Calculated properties

formula  case  theory  remark  minimum E_seg with respect to an equivalent bulk RuAl site (negative if bound) [eV]
interstitial N at the Σ3 (111)[1-10] symmetric tilt grain boundary in CsCl-type RuAl  1.62 solute atoms per nm²  DFT (r2SCAN)  not checked against measurements; the solute's site lies off the boundary plane  0.24